{"compound": "InP", "space_group": "F-43m", "system": "ordered alloy with Y on 1 of 8 In sites, neutral In7YP8 cell of symmetry F-43m, in tension along [111], other stresses relaxed", "method": "r2SCAN", "tensile stress (true) at 1% extension [GPa]": 0.89, "tensile stress (true) at 2.5% extension [GPa]": 2.25, "tensile stress (true) at 5% extension [GPa]": 4.50, "tensile stress (true) at 7.5% extension [GPa]": 6.63, "tensile stress (true) at 10% extension [GPa]": 8.52, "tensile stress (true) at 12.5% extension [GPa]": 10.0}
{"compound": "In-Ga-Zn oxide (amorphous, 1:1:4 metal atomic ratio)", "system": "hydroxyl's O at interstitial H (charge +1)", "method": "HSE06 ΔSCF on r²SCAN geometries", "remark": "a learned potential made the glass; most sites include a lasting rearrangement of the glass", "O 1s XPS BE shift variability between sites (1 SD, n = 23) [eV]": 0.50}
{"compound": "freestanding (111)-oriented HfO2 thin film 6 cation layers thick, cut from the ferroelectric orthorhombic Pca2_1 phase", "system": "polar axis c, 1 OH⁻ on the positive face and 1 H⁺ on the negative face, with 2 Y for Hf and 1 O vacancy per 45 Å² cell, dopants in the outermost cation layer at the positive face", "method": "PBEsol on r²SCAN+rVV10 geometries", "remark": "not checked against measurements; includes a lasting rearrangement of the host", "energy of solution of cubic bixbyite Y2O3 with formation of monoclinic HfO2 [eV per Y]": -0.841}
{"compound": "GaP", "system": "Si substituting for Ga complexed with O substituting for P (Si_{Ga}–O_{P}), charge +1, spin 1/2, about Cs symmetry, nucleus: Ga with 4 P at 2.36 to 2.39 Å, 3.82 Å from the atom with the most spin, mean of 2 alike", "method": "r²SCAN on HSE06 geometries", "remark": "this charge is never the stable one", "Voronoi spin population of the atom [electrons]": 0.010}
{"compound": "the aqueous oxidation of the Si-Ge bond of SiH(GeH3)2-GeH3 (a cluster model of SiGe) by H2O2 with HCl", "system": "3 further explicit waters, etchant at 1 mol/L, its parts already together, one-step oxidation", "method": "r²SCAN-D4/SMD//B3LYP-D4", "remark": "this method missed its lab check", "ΔG(separated reactants → reactant complex) at 25 °C [kJ mol⁻¹]": 26.1, "ΔG‡ (separated-reactant reference), Si-O and Ge-O formation with Si-Ge and O-O rupture and 2 H transfers, 25 °C [kJ mol⁻¹]": 108.4, "Gibbs free energy of the product complex relative to the separated reactants at 25 °C [kJ mol⁻¹]": -384.4}
{"compound": "elementary step CCHCH2CHCCH2CH2CO* + O* → CCHCH2CHCCHCH2CO* + OH* on Pt(111)", "method": "harmonic transition-state theory on rev-vdW-DF2", "remark": "this method missed its lab check on barriers", "log10 of the site-normalized forward rate constant in s⁻¹ at unit coverages, 200 °C": -0.8, "log10 of the site-normalized forward rate constant in s⁻¹ at unit coverages, 300 °C": 1.7, "log10 of the site-normalized forward rate constant in s⁻¹ at unit coverages, 400 °C": 3.5, "log10 of the reverse rate coefficient in s⁻¹ per surface site at 300 °C, for unit coverages of the reacting species": 1.6}
{"compound": "reaction Rh(EtCp)(CO)2* + O* → Rh(EtCp)(CO)* + CO2* on Rh(111) precovered with 7.6 O per nm²", "system": "in-plane cell area 1.57 nm²", "method": "r²SCAN+rVV10//rev-vdW-DF2", "remark": "the same calculation in rev-vdW-DF2 missed its lab check on clean surfaces' barriers; the layer has a lower arrangement that the search missed; the layer rearranges into a higher form than its reference, and a lower one may exist; the search may have missed a lower arrangement of the layer; the slab's lower magnetic state isn't used; the clean surface's cell may differ in width", "change in transition-state energy from the clean surface, with both energies relative to the gas [eV]": 1.34}
{"compound": "In-Ga-Zn oxide (amorphous, 2:1:1 metal atomic ratio)", "system": "O atom (bonded to 1 In, 1 Ga and 1 Zn; 2.63 Å from the defect) at an O vacancy (charge +2; the missing O was bonded to 3 In and 1 Zn; nearest metals In at 2.2 Å, In at 2.4 Å, In at 2.4 Å, Zn at 2.9 Å and Ga at 3.5 Å)", "method": "LAK on r²SCAN geometries", "remark": "such values missed their lab check; a learned potential made the glass; includes a lasting rearrangement of the glass", "¹⁷O NMR quadrupolar coupling parameter C_Q [MHz]": 4.22}
{"compound": "the product complex of the gas-phase ligand exchange MoBr4 + SiH2I2 → MoBr3I + SiH2BrI", "system": "triplet", "method": "ωB97X-D3(BJ)", "length of the Mo–Br bond that is cleaved in the reaction [angstrom]": 2.79, "Mo–Br Mayer BO (bond cleaved in the reaction)": 0.38, "length of the Si–I bond that is cleaved in the reaction [angstrom]": 3.84, "Si–I Mayer BO (bond cleaved in the reaction)": 0.00, "Mo-I bond distance (bond that forms during the reaction) [angstrom]": 2.56, "MBO(Mo–I) for the bond formed during the reaction": 1.22}
{"compound": "gas-phase insertion pathway from SiBr4 + SiF2 to SiBr3SiBrF2", "method": "ωB97X-D3(BJ)", "first reactant's reacting Si–Br bond length [angstrom]": 2.18, "Mayer bond order (MBO) of the reactive Si–Br bond in the first reactant": 1.26, "net charge on the Si atom in reactant 1 by Hirshfeld partitioning [e]": 0.25}
{"compound": "ZrSi2", "space_group": "Cmcm", "system": "dissolved Nb, rich limits set by the pure elements or spontaneous vacancies, ignoring other compounds", "method": "optB86b-vdW on r²SCAN geometries", "remark": "the same calculation in r2SCAN missed its lab check", "equilibrium activation energy Q for diffusion via Zr vacancies in the Zr-rich limit, measured from its lowest-energy site [eV]": 9.07, "activation energy for Zr-vacancy-mediated diffusion at equilibrium under Si-rich conditions, referenced to the most stable site [eV]": 6.52}
{"compound": "reaction AlH2(EtCp)* → AlH(EtCp)* + H* on Al-terminated NiAl(100)", "method": "rev-vdW-DF2", "breaking Al-H bond distance at the TS [angstrom]": 2.74, "absolute value of the transition-state imaginary frequency, frozen slab [cm-1]": 618, "q_ads(TS), net Bader charge [e]": -3.24, "zero-point vibrational energy correction to the forward reaction barrier [eV]": -0.09}
{"compound": "Ge", "space_group": "Fd-3m, #227", "system": "Ni interstitial at the 30° Shockley partial dislocation, Burgers vector 1/6⟨112⟩, line along ⟨110⟩, glide plane (111), core structure: glide set, with its core atoms paired along the line, one defect per 16.1 Å of line", "method": "dielectric-dependent r²SCAN hybrid on r²SCAN geometries", "remark": "the same calculation in r2SCAN missed its lab check in Si; an electronic state is unsure", "defect–dislocation interaction energy at defect charge q = 0, with attraction counted as positive [eV]": 0.57}
{"compound": "excess Ag atom in a SiC:H dielectric with 42% H", "system": "charge q = +1, EF − E_VBM = Eg/2, mean of the per-cell minimum-energy sites", "method": "DD-PBE0 on r²SCAN geometries", "remark": "not checked against measurements; the glass is a bond-switching model", "dissolution energy with respect to a free Ag atom [eV]": -0.01}
{"compound": "MgAl2O4 spinel", "system": "Y substituting for Al (Y_{Al})", "method": "r2SCAN", "nearest-neighbour distance dNN of Y (neighbour: O), charge +1 [angstrom]": 2.13, "displacement of Y from the lattice site in charge state +1 [angstrom]": 0.02, "nearest-neighbour distance dNN of Y (neighbour: O), charge 0 [angstrom]": 2.18, "displacement of Y from the lattice site in charge state 0 [angstrom]": 0.00}
{"compound": "4H-SiC", "system": "Ru interstitial (Ru_{i}), net magnetization 1 μB (q = -1), 0 μB (q = -2)", "method": "DD-r²SCAN", "remark": "such values missed their lab check", "relaxation energy in charge state -1, from the equilibrium geometry of charge state -2 [eV]": 0.53, "Huang–Rhys factor in charge state -1, starting from the geometry of charge state -2": 17, "accepting-mode phonon energy ħΩ for charge state -1, along the -1/-2 configuration coordinate [meV]": 27, "relaxation energy in charge state -2, from the equilibrium geometry of charge state -1 [eV]": 0.60, "Huang–Rhys factor in charge state -2, starting from the geometry of charge state -1": 15, "accepting-mode phonon energy ħΩ for charge state -2, along the -1/-2 configuration coordinate [meV]": 35}
{"compound": "amorphous Ga2O3", "system": "O atom (bonded to 3 Ga; 3.59 Å from the defect) at interstitial H (charge +1; as a hydroxyl; nearest metals Ga at 2.3 Å, Ga at 2.6 Å, Ga at 2.7 Å, Ga at 2.7 Å and Ga at 2.9 Å)", "method": "LAK on r²SCAN geometries", "remark": "such values missed their lab check; a learned potential made the glass", "¹⁷O NMR quadrupolar coupling parameter C_Q [MHz]": 5.55}
{"compound": "SiBr3Cl* dissociation to SiBr2Cl* + Br* over Si-terminated HfSi(210) (lattice constants b < c < a)", "method": "optB88-vdW//rev-vdW-DF2", "remark": "not checked against measurements", "surface reaction energy ΔE, each adsorbate in its own cell [eV]": -2.44}
{"compound": "Si", "space_group": "Fd-3m", "system": "interstitial H at the Frank partial of vacancy type, Burgers vector 1/3⟨111⟩, line along ⟨110⟩, fault plane (111), core structure: 5/7 ring, with every atom fourfold, one defect per 15.4 Å of line", "method": "HSE06 on r²SCAN geometries", "remark": "the same calculation in r2SCAN missed its lab check", "dislocation binding energy for a Fermi level 0.17 eV above the valence band maximum, positive if attractive [eV]": 0.70, "dislocation binding energy for a Fermi level 0.92 eV above the valence band maximum, positive if attractive [eV]": 1.08}
{"compound": "Ga3AlP4", "space_group": "P-43m, #215", "system": "Mn substituting for Al (Mn_{Al}), ordered phase of the alloy", "method": "HSE06", "remark": "this method missed its lab check", "lowest stable net charge [e]": -1}
{"compound": "Pt2Al3", "space_group": "P-3m1, #164", "system": "free-standing (01-12) slab, 0.63 nm thick,, 9-atomic-layer-thick film", "method": "PBEsol on rescaled r²SCAN geometries", "remark": "not checked against measurements", "energy per atom relative to the bulk crystal at 0 K [eV/atom]": 0.514, "energy relative to bulk, normalised to the nominal surface area (T = 0 K) [J/m^2]": 1.64}
{"compound": "β-Si3N4(0001) with 6.0 NH2 and 6.0 NH per nm²", "system": "band of the antisymmetric Si-N stretch of NH bonded to two Si (one mode per cell) at the reacting site after the step N-H* + HfBr4 → N-HfBr3* + HBr, 1.5 nm² cell", "method": "r²SCAN+rVV10", "remark": "the product may have lower forms", "⟨d⟩ of the stretching bonds [angstrom]": 1.705, "longitudinal interatomic force constant (Cartesian IFC) of the bond [eV/Å²]": 20.4}
{"compound": "melt-quenched amorphous InGaZnO4 (quench rate 3 K/ps)", "system": "O atom (of a hydroxyl; neighbours Zn at 2.08 Å (which has 3 O), In at 2.15 Å (6 O), In at 2.43 Å (6 O); H at 0.968 Å; 0.97 Å from the defect) at interstitial H (charge -1; as a hydroxyl; nearest metals Zn at 2.5 Å, In at 2.6 Å, In at 2.7 Å, In at 2.7 Å and In at 2.7 Å)", "method": "HSE06 on r²SCAN geometries", "remark": "such values missed their lab check; a learned potential made the glass; metals trap two of the electrons, and in HSE06 such forms are almost never as stable as charge +1; includes a lasting rearrangement of the glass", "¹⁷O NMR quadrupolar coupling parameter C_Q [MHz]": -5.97, "ηQ": 0.26}
{"compound": "AlH(CH3) adsorbed on Al-terminated θ-CuAl2(001) precovered with 2.2 Me-amd per nm²", "system": "1.83 nm² cell, Me-amd: N,N'-dimethylacetamidinate", "method": "rev-vdW-DF2", "remark": "the layer has a lower arrangement that the search missed", "net Bader charge of the adsorbate [e]": -0.04, "change in work function due to adsorption [eV]": 0.19, "highest harmonic vibrational frequency of the adsorbate [cm-1]": 2997}
{"compound": "W2C", "space_group": "P-31m, #162", "system": "Pt interstitial migration", "method": "PBEsol on r²SCAN geometries", "remark": "not checked against measurements", "in-plane migration barrier, (001) plane [eV]": 1.63, "migration barrier in all three dimensions [eV]": 2.86, "highest saddle-point energy along the Pt diffusion path relative to bulk Pt [eV]": 6.15}
{"compound": "α-cristobalite SiO2(101) surface with 4.9 NH2 groups per nm²", "system": "Cl atom (in AlCl2; bonded to Al; one of 2 alike) of the adsorbed product of the step N-H* + AlCl3 → N-AlCl2* + HCl, surface coverage 0.61 nm⁻²", "method": "PBEsol ΔSCF on r²SCAN+rVV10 geometries", "remark": "its lab check passed, but had no case like this; one of several forms of this termination; the surface is metastable, as it has a lower form; the product may have lower forms", "Cl 2p3/2 core-level binding energy (CLBE, from the surface's pre-adsorption vacuum level, aligned to one measured peak) [eV]": 203.39}
{"compound": "amorphous InZnO_x (In/Zn = 1/2)", "system": "In atom (bonded to 6 O; to 5 O without the defect; 2.66 Å from the defect) at interstitial H (charge +1; as a hydroxyl; nearest metals Zn at 2.3 Å, Zn at 2.5 Å, In at 2.7 Å, In at 2.7 Å and In at 2.7 Å)", "method": "HSE06 on r²SCAN geometries", "remark": "such values missed their lab check, which had only other elements; a learned potential made the glass", "¹¹⁵In NMR quadrupolar coupling parameter C_Q [MHz]": 298}
{"compound": "MgO", "system": "N substituting for O (N_{O}), net magnetization 1 μB (q = +4), 0 μB (q = +3)", "method": "HSE06", "remark": "it has rearranged away from the named sites; an unsure charge correction", "E(4+/3+) - E_VBM [eV]": 0.22, "E_CBM - E(4+/3+) [eV]": 6.32}
{"compound": "bare θ-TaN(0001), ending in Ta", "system": "C atom (in C2H3O; bonded to 3 H and C) of reacted acetic acid (split into C2H3O (on Ta), O (on Ta) and H (on Ta)), surface coverage 1.12 nm⁻²", "method": "PBEsol ΔSCF on r²SCAN+rVV10 geometries", "remark": "its lab check passed, but had no case like this; the surface is metastable, as it has a lower form; other products may be lower", "C 1s core-level binding energy (CLBE, Fermi-level reference, aligned to one measured peak) [eV]": 284.75}
{"compound": "fragmentation of adsorbed SiH3CH3 into adsorbed SiH2CH3 and one hydrogen adatom on the Si-terminated (111) face of C54 TiSi2 precovered with iodine at an areal density of 5.9 atoms/nm²", "system": "in-plane cell area 1.36 nm²", "method": "optB88-vdW//rev-vdW-DF2", "remark": "the same calculation in rev-vdW-DF2 missed its lab check on clean surfaces' barriers; the layer has a lower arrangement that the search missed; the layer rearranges into a higher form than its reference, and a lower one may exist", "intrinsic activation energy of the surface step, from the adsorbed reactant [eV]": 0.90, "energy of the activated complex relative to the reactant in the gas phase [eV]": 0.45}
{"compound": "amorphous HfO2 with 6.7×10¹⁴ F atoms/cm²", "system": "ligand transfer F* + Ga(CH3)3 → CH3* + GaF(CH3)2, which hands CH3 to a top Hf atom (originally bonded to 5 F and 1 O), surface area of 1.19 nm² per cell", "method": "r²SCAN+rVV10", "remark": "one patch of a glass that a learned potential made; the saddle may be that of another motion; the surface is metastable, as it has a lower form", "ZPE correction to the activation energy from the adsorbed state [eV]": -0.06, "zero-point energy correction to the transition-state energy, relative to the separated reactants [eV]": 0.04}
{"compound": "amorphous Ga-Zn oxide (Ga:Zn = 1:5)", "system": "O atom (bonded to 1 Ga and 2 Zn at 1.82 to 2.05 Å), defect-free, quenched sample 5", "method": "r2SCAN", "remark": "such values missed their lab check; a learned potential made the glass", "¹⁷O NMR quadrupolar coupling parameter C_Q [MHz]": 5.43, "ηQ": 0.48}